Computed values

Task: estimate the r²SCAN+rVV10 result for a Bi-for-Sn substitution (site 1 of 2) in Ta<sub>2</sub>Sn<sub>3</sub>Se<sub>10</sub> (P-1) (1 out of 6).
Answer: density of states within about 0.4 eV of the Fermi level 0.248 states/eV per atom

Q: What does SCAN give for a neutral Pt vacancy (site 3 of 4) in Ti2Pt9Ge (P4/mmm) (24-atom cell) (remark: doubtful: the average over energy may be far from the value at the Fermi level itself, and can even change the other way)?
A: The density of states within about 0.4 eV of the Fermi level is 0.450 states/eV per atom.

Task: estimate the HSE06 result for Sr<sub>2</sub>Pd<sub>2</sub>Si<sub>3</sub>Ge<sub>3</sub> (C2).
Answer: density of states within about 0.4 eV of the Fermi level 0.283 states/eV per atom

Task: estimate the PBEsol result for a Zr-for-Hf substitution in HfWSi (Pnma) (1 out of 8).
Answer: density of states within about 0.4 eV of the Fermi level 0.398 states/eV per atom

Task: estimate the PBEsol result for antiperovskite Yb<sub>3</sub>SnO.
Answer: density of states within about 0.4 eV of the Fermi level 8.271 states/eV per atom

Q: What does PBEsol give for neutral Sb on the In site in InGa<sub>3</sub>P<sub>3</sub>Sb (Pmm2) (32 atoms per supercell)?
A: The density of states within about 0.4 eV of the Fermi level is 0.082 states/eV per atom.

Q: What does r2SCAN give for W<sub>4</sub>MoO<sub>12</sub> (I4/mmm)?
A: The density of states within about 0.4 eV of the Fermi level is 0.327 states/eV per atom, the spin polarisation near the Fermi level is 5.91 % and the largest spin moment on one atom is 1.337 μB.

Q: What does LDA give for Hf<sub>4</sub>SnC<sub>2</sub>Bi (P-6m2) (remark: doubtful)?
A: The density of states within about 0.4 eV of the Fermi level is 0.400 states/eV per atom.

Task: estimate the HSE06 result for a neutral S-site vacancy (site 4 of 5) in Ti<sub>2</sub>Mo<sub>2</sub>S<sub>5</sub>Te<sub>3</sub> (P3m1) (36 atoms per supercell).
Answer: density of states within about 0.4 eV of the Fermi level 0.245 states/eV per atom

Task: estimate the r²SCAN+D3(BJ) result for an As-for-P substitution in Y<sub>4</sub>PSe<sub>2</sub>S (P2/m) (1 out of 4).
Answer: density of states within about 0.4 eV of the Fermi level 0.363 states/eV per atom

Task: estimate the PBEsol result for neutral Ag on the Co site in Sc<sub>5</sub>Co<sub>2</sub>Ag (Fmmm) (32 atoms per supercell).
Answer: density of states within about 0.4 eV of the Fermi level 1.047 states/eV per atom

Q: What does r²SCAN+SOC give for CaPd<sub>12</sub>Sn<sub>3</sub> (P4/mmm)?
A: The density of states within about 0.4 eV of the Fermi level is 0.492 states/eV per atom.

Task: estimate the HSE06 result for a vanadium-for-Zr substitution in ZrTiZnGa (I-4m2) (1 out of 8).
Answer: density of states within about 0.4 eV of the Fermi level 0.564 states/eV per atom

Task: estimate the r2SCAN result for TaMo<sub>3</sub>S<sub>6</sub>Se<sub>2</sub> (P-6m2).
Answer: density of states within about 0.4 eV of the Fermi level 0.187 states/eV per atom

Task: estimate the HSE06 result for As substituting for Ge in MgAu6Ge (P4/mmm) (1 in 4).
Answer: density of states within about 0.4 eV of the Fermi level 0.268 states/eV per atom

Q: What does HISS give for a neutral N-site vacancy (next to 4 Hf and 2 Nb) in HfNbN<sub>2</sub> (Pbcm) (32 atoms per supercell)?
A: The density of states within about 0.4 eV of the Fermi level is 0.228 states/eV per atom.

Q: What does r2SCAN give for Fe<sub>2</sub>Pt<sub>2</sub>Cu<sub>3</sub>Ni<sub>3</sub> (Pm)?
A: The density of states within about 0.4 eV of the Fermi level is 0.834 states/eV per atom, the spin polarisation near the Fermi level is -52.76 % and the largest spin moment on one atom is 3.028 μB.

Q: What does r2SCAN give for neutral interstitial Zn in YNiZnSi<sub>2</sub> (I-4m2) (25 atoms per supercell)?
A: The density of states within about 0.4 eV of the Fermi level is 0.217 states/eV per atom.

Q: What does HSEsol give for a neutral Y vacancy (site 1 of 5) in La3Y12Sc (P4/mmm) (32-atom cell)?
A: The density of states within about 0.4 eV of the Fermi level is 1.365 states/eV per atom.

Q: What does LDA give for TaIrSi (P2<sub>1</sub>/m)?
A: The density of states within about 0.4 eV of the Fermi level is 0.407 states/eV per atom.

Task: estimate the HSE06 result for Y<sub>8</sub>GaGe<sub>3</sub>Te<sub>4</sub> (R-3m).
Answer: density of states within about 0.4 eV of the Fermi level 0.307 states/eV per atom

Q: What does MS-B86bl give for Ba<sub>2</sub>Cu<sub>4</sub>GeSb<sub>3</sub> (C222)?
A: The density of states within about 0.4 eV of the Fermi level is 0.345 states/eV per atom.

Q: What does HSE06 give for Mo<sub>2</sub>RuCu (P4mm)?
A: The density of states within about 0.4 eV of the Fermi level is 0.664 states/eV per atom.

Q: What does PBEsol give for a Sc-for-Pt substitution in fct CoPt (1 out of 16)?
A: The density of states within about 0.4 eV of the Fermi level is 1.178 states/eV per atom, the spin polarisation near the Fermi level is -55.76 %, the net spin moment of the cell is 33.4 μB and the largest spin moment on one atom is 1.829 μB.